Simulation summary

A surface Ga atom (bonded to 3 O, and to C of the adsorbate; 0.1 Å above the adsorbate-free surface's top heavy atom) beside reacted GaMe3 (split into C2H6Ga (on O) and CH3 (on Ga)) on adsorbate-free β-Ga₂O₃(010) (adsorbed at an areal density of 0.73/nm²) was studied in PBEsol ΔSCF on r2SCAN+rVV10 geometries (remark: its lab check passed, but had no case like this; the surface is metastable, as it has a lower form; other products may be lower), where its core-level Ga 2p3/2 binding-energy shift (relative to the substrate's own line) equals -0.38 eV. the reaction Mo(NH3)P(PF3)3* → MoP(PF3)3* + NH3* on Mo/N-terminated β-Mo2N(001) was studied in harmonic transition-state theory on RPBE//rev-vdW-DF2, where its log10 of the forward rate constant in s⁻¹ (200 °C) equals 11.8, its log10 of the forward rate constant in s⁻¹ (300 °C) equals 12.1 and its log10 of the forward rate constant in s⁻¹ (400 °C) equals 12.3. the aqueous cleavage of the Ge-O bond of Ge(OGeH3)(OH)2-OGeH3 (a cluster model of GeO2) by HF with H3O⁺ (3 further explicit waters, etchant at 1 mol/L, its parts already together, an alternative to the lowest path found, associative path) was studied in r2SCAN-D4/SMD//B3LYP-D4 (remark: this method missed its lab check), where its Gibbs energy barrier at 25 °C (largest rise from the reactants or any minimum reached first) equals 25.7 kJ/mol. KNbO₃ perovskite (film orientation: (110), biaxial strain: 0%, SG: R3m, axes: pseudocubic, a ≤ b) was studied in r2SCAN+rVV10 (remark: not checked against measurements; one mode may be slightly unstable), where its mean polar displacement of Nb along a equals 0.106 Å, its mean polar displacement of Nb along b equals 0.108 Å and its mean polar displacement of Nb along c equals 0.106 Å. A gallium–gallium defect pair (Ga(Mg)–Ga(Mg)) in rock salt magnesium oxide (charge -1, spin 1/2, about C2h symmetry, nucleus: O with 5 Mg at 2.07 to 2.14 Å and 1 Ga at 2.16 Å, 2.16 Å from the atom with the most spin, mean of 2 alike) was studied in DD-PBE0 on HSE06 geometries (remark: this charge is never the stable one), where its isotropic ¹⁷O hyperfine coupling a equals -52.1 MHz, its axial ¹⁷O hyperfine coupling b (A∥ = a + 2b) equals -6.33 MHz, its quadrupole coupling eQVzz/h of ¹⁷O equals -1.27 MHz and its net spin on the atom (in its Voronoi cell) equals 0.041 electrons. A Ga atom (bonded to 4 O; 3.06 Å from the defect) at interstitial H (charge -1; as a hydroxyl; nearest metals Zn at 2.2 Å, Zn at 2.5 Å, Ga at 2.5 Å, Ga at 2.7 Å and Ga at 2.7 Å) in amorphous gallium zinc oxide with an atomic Ga:Zn ratio of 2:1 was studied in LAK on r2SCAN geometries (remark: such values missed their lab check; a learned potential made the glass; the structure isn't a minimum in HSE06; metals trap two of the electrons; includes a lasting rearrangement of the glass), where its quadrupole coupling C_Q of ⁷¹Ga equals 15.8 MHz. thermal ALD of Co on Co(0001) from CoH(PF3)4, then O3 (doses: 10 Pa for 2 s then 100 Pa for 10 s, with 5 s purges) was studied in a mean-field microkinetic model on rev-vdW-DF2 (worse than guessing on published processes) (remark: this model missed its lab check; may miss an oxide, with no Hubbard U; no growth of Co, with solid Co3O4 favoured; that may be false, as this functional puts deposition too far uphill), where its net Co growth per cycle (100 °C) equals 0.099 atoms/nm². An ordered monolayer of the thiol C7H8S (R-SH → RS* + H*, R = benzyl, H* on a surface anion) on clean (101) facet of anatase-phase TiO₂ (grafting density 5.17 molecules/nm², 2 per simulation cell) was studied in rev-vdW-DF2 (remark: this kind of calculation missed its lab check; protons moved, so the layer isn't quite the equation's product), where its monolayer thickness (from the uncoated surface's top atom to the molecules', not counting H) equals 6.9 Å. Within r²SCAN, interstitial Ta in alpha-Al2O3 [R-3c] (net spin 2 μB at charge +1 and 1 μB at charge 0) (remark: such values missed their lab check) is found to have an emission width at 0 K (hole capture at charge 0) of 0.61 eV. gas-phase ligand exchange between WOF₄ and SiH₃N(CH₃)₂ to form WO(N(CH₃)₂)F₃ and SiH₃F was studied in ωB97X-D3(BJ), where its W-N distance (new bond in the first product) equals 1.90 Å, its W-N Mayer bond order (new bond in the first product) equals 1.28, its Hirshfeld charge on the W in the first product equals 0.88 e, its Si-F distance (new bond in the second product) equals 1.61 Å, its Si-F Mayer bond order (new bond in the second product) equals 1.06 and its Hirshfeld charge on the Si in the second product equals 0.43 e. Within r2SCAN+rVV10, the reaction Ge-Se + NH3 → Ge-NH2 + H-Se of one molecule with one Ge-Se bond in GeSe (amorphous) (at one 2.4 Å bond picked as typical, with the attacked Ge bonded to 2 Se and 2 Ge, and the leaving Se to 2 Ge at an angle of 94° to the bond, in the product) (remark: a learned potential made the glass; other bonds change too) is found to have a distance from the attacked Ge to the leaving Se of 4.90 Å, a distance from the attacked Ge to the molecule's N of 1.97 Å, a distance from the molecule's N to the transferred H of 3.04 Å and a distance from the leaving Se to the transferred H of 1.48 Å. Within r2SCAN+rVV10, the reaction Si-O + NH3 → Si-NH2 + H-O of one molecule with one Si-O bond in amorphous La2Si2O7 (at one 1.63 Å bond picked for a low transition state, with the attacked Si bonded to 4 O, and the leaving O to 1 Si and 2 La at angles of 100° and 130° to the bond) (remark: a learned potential made the glass; other bonds change too; the highest of 3 saddles; rough, as the saddle's unstable mode wasn't resolved; includes a lasting rearrangement of the glass) is found to have a zero-point correction to the transition-state energy (relative to the free gas and the empty glass) of 0.04 eV. A vacancy–silicon defect pair (Vac(O)–Si(Hf)) in ferroelectric orthorhombic hafnium oxide (charge -3, spin 1/2, on the O site with 3 Hf at a mean 2.10 Å, about C1 symmetry, nucleus: Hf with 7 O at 2.06 to 2.26 Å, 5.48 Å from the atom with the most spin) was studied in r2SCAN on HSE06 geometries (remark: the electron may be partly the host's own), where its net spin on the atom (in its Voronoi cell) equals 0.008 electrons. Within HSE06, a vacancy–silicon defect pair (Vac(B)–Si(As)) in cubic boron arsenide [F4̄3m] (charge-state-specific ground-state geometry) (remark: not checked against measurements) is found to have a transition level above the valence band top at a hydrostatic volume change of -1.5% (0/-1) of 0.628 eV, a transition level above the valence band top at a hydrostatic volume change of +1.5% (0/-1) of 0.672 eV, a transition level above the valence band top at -2% biaxial strain in the (001) plane in the most favourable orientation (0/-1) of 0.287 eV, a transition level above the valence band top at +2% biaxial strain in the (001) plane in the most favourable orientation (0/-1) of 0.410 eV, a transition level above the valence band top at -1% strain under uniaxial stress along [110] in the most favourable orientation (0/-1) of 0.518 eV and a transition level above the valence band top at +1% strain under uniaxial stress along [110] in the most favourable orientation (0/-1) of 0.554 eV. Within r2SCAN+rVV10, the removal of one surface atom as GeBr4(g) on (100) surface of Si₀.₅Ge₀.₅, reconstructed p(2×2) with buckled dimers and initially bare, after adsorbing 13.1 Br per square nanometre (periodic surface cell, 1.23 nm² in area) (remark: not checked against measurements; a rebuilt layer, which a real surface needn't reach; an upper bound; one random arrangement of the alloy) is found to have a removal energy (at the easiest site found, with any ligands taken from the surface) of 2.38 eV. the reaction HCOOH* → CHOH* + O* on Ru(0001) precovered with 1.3 hfac per nm² (1.59 nm² cell, hfac: hexafluoroacetylacetonate) was studied in harmonic transition-state theory on r2SCAN+rVV10//rev-vdW-DF2 (remark: the same calculation in rev-vdW-DF2 missed its lab check on clean surfaces' barriers; an adsorbed state may be short-lived), where its log10 of the forward rate constant in s⁻¹ (200 °C) equals 1.2, its log10 of the forward rate constant in s⁻¹ (300 °C) equals 3.1 and its log10 of the forward rate constant in s⁻¹ (400 °C) equals 4.4. Within GGA-PBEsol, the band of the bend of OH bonded to Si (mixed with the Si-O stretch of OH bonded to Si; the higher in wavenumber of 2 such; one mode per cell) at the reacting site after the step In-O-H* + HfCl4 → In-O-HfCl3* + HCl (earlier: InMe3 binds at O-H and loses Me as CH4, then H2O replaces the grafted group's Me with OH, releasing CH4 (twice)) on α-cristobalite SiO2(101) with 4.9 single silanols per nm² (1.6 nm² cell) (remark: not checked against measurements; another conformer than in r2SCAN+rVV10; the product may have lower forms; rough, from few k-points) is found to have an infrared intensity (per cell, summed over both in-plane directions) of 26 km/mol. the dissociation of adsorbed Ni(CO)₂ into adsorbed Ni(CO) and CO on the Al-terminated NiAl(100) surface was studied in rev-vdW-DF2 (remark: this method puts whole depositions too far uphill), where its reaction energy (each species adsorbed separately) equals -0.27 eV. Within rev-vdW-DF2, SiH₂I₂ on δ-Ni₂Si(100) in the b < a < c setting, Ni-terminated, precovered with CH₂CHCH₂ (2.9 nm⁻²) (slab area 1.05 × 10⁻¹⁴ cm² per cell) (remark: this method missed its lab check on clean surfaces; the layer rearranges into a higher form than its reference, and a lower one may exist; it may split as it lands) is found to have an adsorption energy (negative if bound) of -1.41 eV. Within HSE06, a silicon vacancy close to the Si(111)/SiO₂ interface (4-fold Si-coordinated site in Si, 1.5 Å away from interface 2, E_F = E_V(Si), μ from elemental Si) (remark: one site in one model; includes a wider rearrangement of the stack; not checked against measurements) is found to have a formation energy (charge 0) of 3.49 eV. A Ga atom (bonded to 4 O; 2.95 Å from the defect) at an O vacancy with one H 2.2 Å away (charge -1; as H on metal; the missing O was bonded to 2 In and 1 Zn; the metals nearest to the vacant site are In at 1.6 Å, Zn at 1.7 Å, In at 2.4 Å, Ga at 3.3 Å and In at 3.5 Å) in amorphous multicomponent oxide with In, Ga and Zn cations in a mole ratio of 3:1:1 was studied in r²SCAN (remark: not checked against measurements; a learned potential made the glass; it may ionize in a larger cell; metals trap two of the electrons, and in HSE06 such forms are almost never as stable as charge +1; without the cell's charged background, about 0.2 eV higher per unit of positive charge; with the core hole its sign may differ), where its initial-state Ga 1s binding-energy shift (relative to its element's mean in the defect-free film) equals 0.38 eV and its initial-state Ga 1s binding-energy shift (relative to the same atom without the defect) equals -0.01 eV. vacant O site near the junction of Si₄O₅N₂ with the (001) surface of Si (0.8 Å into the amorphous Si4O5N2 from interface 1, total charge 0, reaction: among the atoms of Si-Si + HF, a step that breaks F-H and forms Si-F and Si-H) was studied in HISS (remark: one path at one site in one model; an end point may not be fully relaxed; may include a change elsewhere in the stack; the products have a lower arrangement; not checked against measurements), where its energy of the final state relative to the neutral site alone and HF in the gas equals -2.91 eV. Within PBEsol ΔSCF on r2SCAN+rVV10 geometries, a C atom (bonded to 3 H and C) of intact adsorbed EtOH on bare wurtzite ZnO(101̄0) surface (adsorbed at an areal density of 0.75/nm²) (remark: not checked against measurements) is found to have a core-level C 1s binding-energy shift (relative to C bonded to 3 H and C in gaseous EtOH) of -0.61 eV. O vacancy near the amorphous ZrO₂/amorphous Al₂O₃ interface (1.9 Å into the amorphous Al2O3 from interface 1, total charge 0, reaction: the O vacancy + H2 → 2 H on its cations) was studied in r²SCAN (remark: one path at one site in one model; not checked against measurements), where its forward barrier equals 1.11 eV, its reverse barrier equals 2.40 eV and its reaction energy (final less initial state) equals -1.29 eV.